DFT results

crystal & method & most negative segregation energy [eV] & solute misfit volume [Å³] \\
\hline
Zr in the Al matrix (T = 450 K) & r2SCAN & -0.743 & 9.44 \\
H in the Pt matrix (T = 400 K) & r2SCAN & -0.618 & 4.03 \\
Zr in Pt at 550 K & r2SCAN & -0.367 & 4.29 \\
Au in the Pt matrix (T = 650 K) & r2SCAN & -0.383 & 1.98 \\
Pb in the Pt matrix (T = 650 K) & r2SCAN & -1.03 & 6.91 \\